hybrid DFT (HSE06) run on monoclinic ordered CsRhSe0.5S1.5 (Cm) finished: V/N = 23 Å3/atom
TM run on orthorhombic Y2PdGe (Amm2) (remark: doubtful: it includes the strain energy of another functional's geometry) finished: enthalpy of formation = -0.9 eV per atom
DFT (r2SCAN) run on tetragonal YSc4N5 (I4/m), (100) facet, 3.6 Å film finished: CBM depth below vacuum = 2.4 eV
DFT (r2SCAN) run on Y5GeTe4 (I4/m) finished: average DOS within approximately ±0.2 eV of the Fermi level = 0.499 states/eV per atom
hybrid DFT (HSE06) run on monoclinic GeSe (Cm), neutral interstitial Cu, 30-atom cell, Ge-rich (remark: doubtful: it includes the strain energy of another functional's geometry) finished: formation energy = 0.9 eV
DD-RSH-CAM run on tetragonal RbKMgCl4 (I4mm), substitutional Bi impurity at the Mg site, 1 in 5 (remark: doubtful) finished: calculated largest gap near EF = 3.849 eV
r2SCAN+D3(BJ)-ATM+SOC run on ScAuZnAl (F-43m), (110) surface, 9.1 Å film finished: WF = 4.2 eV
PET-OMAD-S (machine-learned potential) run on CdCN2 (R-3m) finished: enthalpy of formation = 0.0 eV per atom
hybrid DFT (HSE06) run on Zr4CuP (P4/mcc), B substituting for P, 1 in 4 finished: average DOS within approximately ±0.4 eV of the Fermi level = 0.715 states/eV per atom
SevenNet-l3i5 (machine-learned potential) run on rhombohedral Ga3Al4P6As (R3m), neutral Al monovacancy (site 4 of 4), 42-atom cell, from the pure elements finished: formation energy = 3.8 eV
hybrid DFT (HSE06) run on cubic YSc7 (Fm-3m), neutral Sc monovacancy (next to 10 Sc and 2 Y), 32-atom cell, Y-rich (remark: doubtful: it includes the strain energy of another functional's geometry) finished: formation energy = 1.9 eV
DFT (r2SCAN) run on cubic RuRhAl2 (Fm-3m) (remark: doubtful) finished: average DOS within approximately ±0.4 eV of the Fermi level = 0.361 states/eV per atom